{"formula": "single Ag adatom on a WSe2 monolayer", "case": "no reaction with the surface", "xc": "rev-vdW-DF2", "remark": "the same calculation in r2SCAN+rVV10 missed its lab check", "E_bind vs. free atom (> 0 if bound) [eV]": 0.59}
{"formula": "NH2⁺ + Rh(OAc)2 + 2e⁻ fragmentation channel of gas-phase Rh(NH2)(OAc)2 under electron impact", "xc": "B2GP-PLYP-D3(BJ)//ωB97X-D3(BJ)", "remark": "not checked against measurements", "thermochemical threshold Eth(0 K) [eV]": 13.07}
{"formula": "wurtzite Al0.83Sc0.17N alloyed with Gd at 12.5% of the cation sites", "case": "σ = 0, monodomain, single SQS configuration, Al34Sc8Gd6N48", "xc": "PBEsol", "remark": "not checked against measurements", "stress-form piezoelectric constant (e33) [C/m²]": 2.29, "stress-form piezoelectric constant (e31) [C/m²]": -0.73, "stress-form piezoelectric constant (e15) [C/m²]": -0.33, "thin-film piezoelectric stress constant e31,f (clamped) [C/m²]": -2.04}
{"formula": "a-Si3N4 surface bearing 4.3 NH2 groups and 4.3 NH groups per nm²", "case": "H2 adsorbed on a full inhibitor layer of acetic acid (bound by AcOH + NH2* → C2H3O2* + NH3; 4.3 per nm²), slab cell with a surface area of 1.16 nm²", "xc": "optB88-vdW//r²SCAN+rVV10", "remark": "r2SCAN+rVV10 missed its lab check on layers' densities and losses; one patch of a glass that a learned potential made; the slab has a lower form", "molecular E_ads, negative for exothermic adsorption [eV]": -0.13}
{"formula": "orthorhombic perovskite GaNdO3", "xc": "PBEsol", "remark": "this method missed its lab check; 4f levels left out", "calculated band gap [eV]": 3.77, "measured": "band gap = 3.8 eV (single crystal)"}
{"formula": "α-quartz SiO2(0001) slab terminated with 9.7 fluorine atoms per nm²", "case": "etch step (*O)SiF3 + HF(g) + H2O(g) → *OH + H2O(g) + SiF4(g) (HF breaking the last Si-O back bond, with H2O as the proton's relay; once the site has reacted with 1 HF), 1.44 nm² slab model", "xc": "r²SCAN+rVV10", "remark": "the saddle covers only a later part of the step; so low a frequency is only rough", "lower bound for the imaginary wavenumber at the transition state [cm^-1]": 154}
{"formula": "substrate-free ZrO2 film 8 cation layers thick, cut parallel to the (011) plane of the monoclinic P21/c crystal", "case": "after in-plane lattice relaxation, areas referred to the as-cut slab, bare surfaces", "xc": "one-shot HSE06 on r²SCAN+rVV10 orbitals and geometries", "remark": "not checked against measurements", "surface energy σ (mean of both faces) [J/m2]": 1.47, "energy with respect to the bulk monoclinic (P21/c) phase [meV per cation]": 434.4}
{"formula": "ZnEt2 adsorbed on hydroxylated α-Al2O3(0001), with 15.3 bridging OH per nm²", "case": "adsorbed without dissociation, 0.73/nm²", "xc": "RPBE-D3//r²SCAN+rVV10", "remark": "not checked against measurements", "adsorbate binding energy Eb (more negative = stronger binding) [eV]": -0.87}
{"formula": "low-density amorphous structure of InGaZnO4 at 5.53 grams per cubic centimetre", "case": "In atom (bonded to 6 O at 2.04 to 2.48 Å), non-defective cell, melt-quench realization 5", "xc": "r²SCAN with semicore states", "remark": "such values missed their lab check, which had only other elements; a learned potential made the glass", "¹¹⁵In NQCC (C_Q) [MHz]": 210}
{"formula": "dissociation step Mo(NH)(OH)Cl(ad) → Mo(OH)Cl(ad) + NH(ad) on β-Mo2N(001) with mixed Mo/N termination", "xc": "r²SCAN+rVV10//rev-vdW-DF2", "remark": "this method puts whole depositions too far uphill", "reaction energy at infinite separation of the adsorbed species [eV]": 0.17}
{"formula": "gas-phase reaction GaMe2(SiCl3) → GaMe2 + SiCl3", "xc": "ωB97M-V//PBE0-D3(BJ)", "remark": "not checked against measurements", "BDE_298 [kJ mol⁻¹]": 303.6, "G(products) − G(reactants) at 298 K and 1 bar [kJ mol⁻¹]": 257, "G(products) − G(reactants) at 500 K and 1 bar [kJ mol⁻¹]": 223, "G(products) − G(reactants) at 700 K and 1 bar [kJ mol⁻¹]": 189}
{"formula": "monoclinic HfO2", "sg": "No. 14", "case": "V_O–V_O complex, charge -1, spin 1/2, on the O site with 4 Hf at a mean 2.20 Å and the O site with 4 Hf at a mean 2.20 Å, about Ci symmetry, nucleus: O with 3 Hf at 2.04 to 2.13 Å, 3.69 Å from the atom with the most spin, mean of 2 alike", "xc": "HSE06", "¹⁷O A_iso [MHz]": -3.31, "anisotropic part b of the ¹⁷O hyperfine interaction (A∥ = a_iso + 2b) [MHz]": -0.54, "¹⁷O quadrupole coupling constant [MHz]": -0.65, "ηQ": 0.48, "Voronoi spin population of the atom [electrons]": 0.016, "p contribution to the site's PAW-sphere spin magnetisation [electrons]": 0.002}